Simulation summary

crystal	space group	case	method	E_vac − E_VBM [eV]
BeTe2Zn(010) surface	Cm, #8	film thickness 4.1 Å	DFT (PBEsol)	5.48
SiGe	Fmmm	(110) surface, 12.7 Å film, hydrogen-capped	DFT-LDA	4.52